Formula & Space group & Functional & Remark & Energy relative to the Cmcm structure [meV/atom] \\
\hline
MgSO$_{4}$ & F$\bar{4}$3m & HSE06 hybrid DFT & doubtful: it includes the strain energy of another functional's geometry & 15.61 \\
ZrSi$_{2}$ & I4/mmm & MACE-MPA-0 (machine-learned potential) & - & 244.8 \\
InVO4 & Pnc2 & WC & doubtful: it includes the strain energy of another functional's geometry & 21.07 \\
ZrSi & F$\bar{4}$3m & LAK & doubtful: it includes the strain energy of another functional's geometry & 1234 \\
MgSiO$_{3}$ & Pmma & PBEsol+D3(BJ) & doubtful: it includes the strain energy of another functional's geometry & -14.27 \\
MgMoO$_{4}$ & I4$_{1}$/amd & HSE06 hybrid DFT & doubtful: it includes the strain energy of another functional's geometry & 83.86 \\
NiB & Pnma & HISS & doubtful: it includes the strain energy of another functional's geometry & 18.65 \\
HfSi & F$\bar{4}$3m & r2SCAN meta-GGA & - & 1317 \\